Calculated properties

r2SCAN+rVV10 run on clean (0001) facet of Ru, HfCl4 adsorbed on a full inhibitor layer of 1,3-dimethylimidazol-2-ylidene (bound by IMe → C5H7N2* + ½ H2; 3.8 per nm²), 1.57 nm² supercell finished: shortest distance from the molecule's Cl to an inhibitor's H = 2.70 Å, height of the precursor's Hf above the undisturbed layer's top heavy atom = 3.2 Å, net Bader charge of the adsorbed molecule = -0.24 e
r2SCAN on r2SCAN+rVV10 geometries run on bare (0001) β-Si3N4, reacted AlMe2Cl (split into Al (on N), 2 × CH3 (on Si) and Cl (on Si)), surface coverage 0.67 nm⁻² (remark: the surface is metastable, as it has a lower form; other products may be lower) finished: shift of the vacuum level by the adsorbate (relative to the adsorbate-free surface) = -0.32 eV
RPBE on rescaled PBEsol geometries run on cubic titanium nitride [Fm-3m, No. 225], ledge along [011] on the (100)-oriented surface, not reconstructed, height of one monolayer (remark: not checked against measurements; not resolved from the numerical error) finished: step-step repulsion coefficient A (in an energy per length of A/w² for terraces of width w) = 980 meV Å
ωB97M-V/SMD//B3LYP-D4 run on the aqueous cleavage of the Ge-Ge bond of Ge(GeH3)2F-GeH3 (a cluster model of germanium) by HF2⁻, 3 further explicit waters, etchant at 1 mol/L, associative path (remark: this method missed its lab check) finished: Gibbs energy of the reactant complex relative to the separated reactants (25 °C) = 21.6 kJ/mol, Gibbs energy of the first intermediate relative to the separated reactants (adduct, 25 °C) = 30.8 kJ/mol, Gibbs energy of the second intermediate relative to the separated reactants (with the bond broken and a new group on the center, 25 °C) = 123.5 kJ/mol, Gibbs energy of the product complex relative to the separated reactants (25 °C) = 3.7 kJ/mol
r2SCAN run on tetragonal titanium dioxide [P42/mnm, No. 136], cleavage fracture on (100) planes, tetragonal rutile structure, split between adjacent oxygen planes spaced 0.50 Å apart finished: density of broken bonds = 14.7 per nm², longitudinal elastic stiffness along the plane's normal = 291 GPa
RPBE on rescaled rev-vdW-DF2 geometries run on substitutional N at the Zr site 1.1 Å below the Si-terminated ZrSi2(021) surface, axes c < a < b, N relaxes off the site (remark: the same calculation in rev-vdW-DF2 missed its lab check on pure metals; metastable, as a structure with a displaced host atom lies lower) finished: substitution energy (N taken from gaseous NH3 minus 3/2 H2, Zr returned to solid Zr) = 3.60 eV, segregation energy (from the like site 4.6 Å deep, negative if this site is favored) = -1.18 eV
harmonic transition-state theory on RPBE//rev-vdW-DF2 run on elementary step AlH2Cl* → AlH2* + Cl* at the Al/Sc-terminated (111) surface of Al3Sc (remark: the saddle has no imaginary mode on a rigid slab) finished: log10 of the forward rate constant in s⁻¹ (200 °C) = 10.5, log10 of the forward rate constant in s⁻¹ (300 °C) = 10.8, log10 of the forward rate constant in s⁻¹ (400 °C) = 11.1, log10 of the backward rate constant in s⁻¹ (300 °C, per site at unit coverages) = 9.6, log10 of the reaction probability per collision from the gas (300 °C) = 0.0
B3LYP-D4/C-PCM with no outer waters run on [Zn(C2HO4)(H2O)4]⁺(aq), octahedral, singlet, ligand bound by 2 carboxyl O, protonated at carboxyl O; ligand, in any protonation state: oxalate finished: O-H bond length of the most positive H = 0.983 Å, zero-point energy = 355.6 kJ/mol, coordination number of Zn = 6
PBEsol run on Zr at the coincidence interface of Ru(0001) with β-Si3N4(0001), one solute atom per 1.58 nm², matched at 25:3 surface cells, rotated by 30°, Si3N4 strained by 2.6% and 2.6% (remark: the same calculation in r2SCAN missed its lab check; an idealized interface, with no sites tried inside the Si3N4) finished: Rice-Wang change in the work of separation per solute atom (negative if embrittling) (solute on the Ru fracture surface) = 0.78 eV
r2SCAN run on Cl on O's site in amorphous In-Ga-Zn oxide (In:Ga:Zn = 1:3:2), mean over sites (remark: a learned potential made the glass; not checked against measurements) finished: reaction energy of filling the O vacancy (negative if favourable) (from ½Cl2, charge 0 when empty and +1 when filled, Fermi level at the conduction band minimum) = -1.54 eV, reaction energy of filling the O vacancy (negative if favourable) (from ½Cl2, charge +2 when empty and +1 when filled, Fermi level at the conduction band minimum) = -1.65 eV
PBE0-D3(BJ)/SMD//B3LYP-D4 run on aqueous cleavage of the B-N bond of B(OH)2-NHBH2 (a cluster model of boron nitride) by HF with H3O⁺, 3 additional explicit water molecules, 1 M preassociated etchant, alternative associative pathway, not the lowest path found (remark: this method missed its lab check) finished: Gibbs energy barrier at 25 °C (largest rise from the reactants or any minimum reached first) = 64.7 kJ/mol
PBE0-D3(BJ)//ωB97X-D3(BJ) run on gas-phase dissociative electron attachment e⁻ + GaCl2(dmae) → GaCl(dmae) + Cl⁻, dmae: 2-dimethylaminoethoxo (remark: not checked against measurements) finished: thermochemical threshold energy at 0 K = 0.97 eV
PBEsol run on (Sc, Ta)-codoped t-ZrO2 (P42/nmc) with dopants on 3.12% and 3.12% of cation sites, respectively, zero stress, one Zr30ScTaO64 special quasirandom structure (SQS) (remark: not checked against measurements) finished: shortest edge of the pseudocubic cell = 5.063 Å, middle edge of the pseudocubic cell = 5.064 Å, longest edge of the pseudocubic cell = 5.177 Å
LDA run on anatase TiO2:Al,Ta (2 Al and 2 Ta at Ti sites, 8-formula-unit cell), stress-free C222 structure, lowest-energy arrangement identified, parent anatase axes, a ≤ b (remark: the same calculation in r2SCAN+rVV10 missed its lab check) finished: soft-mode frequency along a = 229 cm-1, soft-mode frequency along b = 229 cm-1, soft-mode frequency along c = 373 cm-1, soft-mode share of the ionic permittivity along a = 0.26, soft-mode share of the ionic permittivity along b = 0.26, soft-mode share of the ionic permittivity along c = 0.44
r2SCAN+rVV10 run on wurtzite-type Al0.67Sc0.33N with yttrium substituted on 16.7% of the cation sites, (0001) epitaxial film, -3% biaxial strain, alloy modeled by one Al24Sc16Y8N48 SQS (remark: not checked against measurements) finished: lattice constant a = 3.302 Å, lattice constant c = 5.224 Å
HSE06-D3(BJ) on r2SCAN+rVV10 geometries run on antiparallel-stacked bilayer SnSe2 (AbC CbA), compressive normal stress of 8 GPa across the layers, letters run bottom to top, capital letters denote anions (remark: not checked against measurements; sensitive to the layer spacing, which this method didn't relax) finished: energy (enthalpy) relative to AbC AcB stacking = 672.87 meV per unit cell
HSE06-D3(BJ)//r2SCAN+rVV10 run on ZrF4 in the amorphous phase, reaction Zr* + 4 F* + Hhfac(g) → Zr vacancy + ZrF3(hfac)(g) + HF(g) at a top Zr atom (originally bonded to 6 F), 1.39 nm² surface cell (remark: r2SCAN+rVV10 missed its lab check on which materials etch; one site of one small amorphous model) finished: overall reaction energy per atom removed = 2.66 eV
RPBE//rev-vdW-DF2 run on elementary step CNH2* + * → CNH* + H* on Al3Ta(110) with Al termination finished: activation barrier from the adsorbed reactant = 1.25 eV
RPBE-D3//r2SCAN+rVV10 run on SiH4/Si(100)-(2×1)-Cl (one Cl bonded to each dimer atom), molecularly adsorbed at 0.85 per nm² (remark: not checked against measurements) finished: adsorption energy (negative if bound) = -0.14 eV
r2SCAN+rVV10 run on free-standing (110) slab of polar orthorhombic (Pca21) HfO2 with 8 cation layers, polar axis along c, 4 H2O adsorbed on each surface per 36 Å² cell (remark: not checked against measurements; some molecules are loosely bound and turn easily; sensitive to the arrangement of H; the k-mesh can miss a band edge) finished: electron affinity (from the bulk band edge, mean of both faces) = 1.75 eV
HSE06 on r2SCAN+rVV10 geometries run on polar orthorhombic (Pca21) HfO2 with Al on 6.25% of the cation sites and compensating vacancies on 1.56% of the O sites, (001) film at 0% biaxial strain, one quasi-random Hf30Al2O63 cell, uniform polarization reversal with oxygen crossing the cation planes, through Pbcm finished: theoretical band gap (at the transition state) = 5.15 eV
DD-RSH-CAM run on t-zirconia, Mo_{Zr} finished: highest stable charge = 2 e, lowest stable charge = -2 e
r2SCAN+rVV10 run on a shorted capacitor of polar (Pca21) Hf0.5Zr0.5O2 (111) between Ru(0001) electrodes, 6 cation planes thick, ordered alloy, hcp Ru strained to fit the film, abrupt single-domain model, polarization counted from cubic fluorite, with 1 O removed for each outermost cation at its top interface, polarized away from the top interface, at the interface that the polarization points away from (remark: not checked against measurements) finished: areal density of contacts from the film's Zr to the electrode's Ru = 19.9 per nm², shortest length of contacts from the film's Zr to the electrode's Ru = 2.63 Å, mean length of contacts from the film's Zr to the electrode's Ru = 3.16 Å
rev-vdW-DF2 run on SiH3CH2CHCH2* → SiH2CH2CHCH2* + H* step on the Si-terminated IrSi(011) slab (axes b < a < c) (remark: it probably has a faster way to split) finished: Si-H distance in the transition state (breaking bond) = 1.61 Å, magnitude of the transition state's imaginary frequency (rigid slab) = 36 cm-1, net Bader charge on the adsorbate in the transition state = -0.60 e, zero-point correction to the forward barrier = -0.02 eV
RPBE run on substitutional B on Si sites at the (114)[1-10] symmetric tilt grain boundary of C11b-WSi2, 1 solute atom per 0.82 nm² (remark: not checked against measurements) finished: Rice-Wang change in the work of separation per solute atom (negative if embrittling) (solute at its most stable site on either fracture surface) = 0.22 eV
PBEsol run on cubic nickel monoaluminide [Pm-3m, No. 221], Cl_{Ni} (remark: not checked against measurements) finished: formation energy relative to that of Cl's most stable site (extreme Ni-rich limit, where a native defect costs no energy) = 0.74 eV, formation energy relative to that of Cl's most stable site (extreme Al-rich limit, where a native defect costs no energy) = 0.00 eV, formation energy relative to that of Cl's most stable site (chemical potentials midway between their two extremes) = 0.00 eV
r2SCAN+rVV10 run on freestanding (110)-oriented film of rocksalt MgO (Fm-3m, 10 cation layers thick), 2×2 surface unit cell, area 50 Å², H2O adsorbed on both sides, 1 on each (remark: the same calculation in HSE06 missed its lab check; sensitive to the arrangement of H; the k-mesh can miss a band edge) finished: ionisation energy (from the bulk band edge, mean of both faces) = 5.83 eV
PBE0-D3(BJ)//ωB97X-D3(BJ) run on gaseous BF2(NH3), name: amminedifluoroboron (remark: not checked against measurements) finished: vertical ionization energy = 7.17 eV, adiabatic electron affinity (the anion is in loosely held pieces) = 0.45 eV, anion vertical detachment energy (the anion is in loosely held pieces) = 1.80 eV
ωB97M-V/SMD//B3LYP-D4 run on solution-phase reaction CH3C(O)OOH + GeF2(SiH3)2 → CH3COOH + GeF2(SiH3)(OSiH3) (solvent: water), 1 mol dm⁻³ in pure water, undissociated forms, no explicit solvent (remark: checked against only a few measurements) finished: Gibbs energy of reaction at 25 °C = -452.8 kJ/mol, electronic energy of reaction = -459.4 kJ/mol
RPBE run on individual Co ad-atom on Co(0001) whose topmost layer has one in four atoms replaced by In (remark: the adatom is metastable, as it's lower once it enters or rearranges the surface; the added element's arrangement is assumed) finished: distance to the nearest Co atom (at its lowest site) = 2.30 Å, height above the clean surface's outermost atom (at its lowest site) = 0.74 Å, Bader charge (at its lowest site) = -0.07 e, magnitude of its Hirshfeld spin moment (at its lowest site) = 2.03 μB
binary-encounter-Bethe (BEB) theory on Hartree-Fock orbitals with an ωB97M-V threshold run on gaseous LuOF, name: fluorooxolutetium (remark: not checked against measurements; Hartree-Fock's electronic state may differ from DFT's) finished: electron-impact ionization rate coefficient (Maxwellian electrons, kT = 2 eV) = 3.7e-16 m³/s, electron-impact ionization rate coefficient (Maxwellian electrons, kT = 3 eV) = 2.3e-15 m³/s, electron-impact ionization rate coefficient (Maxwellian electrons, kT = 5 eV) = 1.2e-14 m³/s, electron-impact ionization rate coefficient (Maxwellian electrons, kT = 10 eV) = 5.4e-14 m³/s
transition-state theory on PBE0-D3(BJ) run on gas-phase reaction Al(OEt)3 → AlH(OEt)2 + MeCHO (remark: not checked against measurements; the saddle lies below the separated products) finished: log10 of the high-pressure rate constant in s⁻¹ (200 °C) = -4.5, log10 of the high-pressure rate constant in s⁻¹ (300 °C) = -1.3, log10 of the high-pressure rate constant in s⁻¹ (400 °C) = 1.0